Within PET-MAD-S 1.6 (machine-learned potential), neutral germanium on the tin site (next to 3 Ge and 1 Sn) in SnGe (Cm) (in the germanium-rich limit, using a cell of 36 atoms) is found to have an energy of formation of 0.22 eV.
A neutral oxygen interstitial defect in Cs₂Pt₃Te₄ (Fmmm) (36-atom supercell, referenced to the pure elements) was studied in MACE-MPA-0 (machine-learned potential), where its energy of formation equals -0.98 eV.
A neutral cadmium-site vacancy (site 4 of 4) in Cd₄HgZnTe₆ (Cm) (36-atom supercell, referenced to the pure elements) was studied in PET-OMAD-S (machine-learned potential), where its energy of formation equals 1.98 eV.
Within r2SCAN, neutral osmium on the iodine site (site 4 of 5) in La₆OsI₁₀ (P-1) (34-atom supercell, referenced to the pure elements) is found to have an energy of formation of 5.24 eV.